Computed values

## orthorhombic ZnSrOTe [Pnma, no. 62]
DFT (r2SCAN) results
unsigned quadrupole coupling constant (QCC) of Zn: 23.3 MHz
Zn NQR frequency ν_NQR (highest line): 6.96 MHz
zz component of the O electric-field-gradient tensor in its principal axis system: 8.12 ×10²¹ V/m²
O-site field-gradient asymmetry parameter: 0.39
unsigned quadrupole coupling constant (QCC) of O: 5.03 MHz
O NQR frequency ν_NQR (highest line): 1.47 MHz

## cubic Mn2Ta [Fd-3m, no. 227]
DFT (r2SCAN) results
unsigned quadrupole coupling constant (QCC) of Mn: 12.1 MHz
Mn NQR frequency ν_NQR (highest line): 3.55 MHz

## triclinic GdRbP2S6 [P-1, no. 2]
r²SCAN+rVV10 results
unsigned quadrupole coupling constant (QCC) of Gd: 287 MHz
Gd NQR frequency ν_NQR (highest line): 150 MHz

## monoclinic Ca2V(HPO4)2(PO4)·H2O [C2/c, no. 15]
r²SCAN+U results
unsigned quadrupole coupling constant (QCC) of V: 10.2 MHz
V NQR frequency ν_NQR (highest line): 2.10 MHz

## tetragonal AuCoMn2 [P4/mmm, no. 123]
DFT (r2SCAN) results
unsigned quadrupole coupling constant (QCC) of Co: 28.6 MHz
Co NQR frequency ν_NQR (highest line): 6.14 MHz

## monoclinic MnHgBaCl4 [P21/m, no. 11]
r²SCAN+U+rVV10 results
unsigned quadrupole coupling constant (QCC) of Mn: 44.0 MHz
Mn NQR frequency ν_NQR (highest line): 12.8 MHz

## TiMoSn4 [I4/mcm]
DFT (r2SCAN) results
unsigned quadrupole coupling constant (QCC) of Mo: 1.27 MHz
Mo NQR frequency ν_NQR (highest line): 0.381 MHz
zz component of the Sn electric-field-gradient tensor in its principal axis system: -17.8 ×10²¹ V/m²
Sn-site field-gradient asymmetry parameter: 0.32

## monoclinic C15H14BrN2O3V [Pc, no. 7]
r²SCAN+rVV10 results
unsigned quadrupole coupling constant (QCC) of Br: 564 MHz
Br NQR frequency ν_NQR (highest line): 282 MHz